| Formula | Symmetry | Case | Functional | Remark | Electron affinity χ [eV] |
|---|---|---|---|---|---|
| MoS2 | - | 2D form | HSE06@PBE | - | 3.9 |
| KAgSb2S4 | C2 | (100) surface, film thickness 13.6 Å | PBE+D3 | - | 3.4 |
| MgZnO2 | Cm | (010) surface, 4.9 Å film | PBE | - | 3.4 |
| Mg2ZnO3 | Immm | (001) surface, film thickness 9.1 Å | PBE | - | 3.0 |
| CdI2-type GeI2 | P-3m1 | 2D form, 4-layer slab | rSCAN | - | 3.8 |
| Al5P4As | I-4 | (100) surface, 8.8 Å film | LDA | - | 4.7 |
| wurtzite MgTe | P63mc | (11-20) surface, 9.2 Å film | LDA | - | 3.7 |
| B3 MgSe | - | (110) surface, film thickness 8.4 Å | rSCAN | - | 3.2 |
| ordered W0.5Mo0.5O3 | Pm | 2D form, 1-layer slab | LDA | doubtful | 7.8 |
| PbCdSeTe | R3m | (11-20) surface, film thickness 6.4 Å | HSE06 | - | 3.1 |
| PtS2 | - | sheet | LAK | - | 4.6 |
| ordered AgBr0.5I0.5 | R3m | (11-20) surface, film thickness 8.9 Å | PBE | - | 4.1 |